Calculated properties

r²SCAN run on CuIn4 (C2/m, monoclinic) finished: lattice constant a = 8.892 Å, lattice constant b = 8.892 Å, lattice constant c = 5.874 Å
r²SCAN run on wolframite-type MgMoO4 (P2/c), P substituting for O (next to 1 Mg and 2 Mo), 6.25% P finished: lattice constant a = 4.651 Å, lattice constant b = 5.945 Å, lattice constant c = 5.177 Å, mean distance from the doped site to its 3 nearest neighbours = 2.201 Å, change in volume per atom = 8.432 %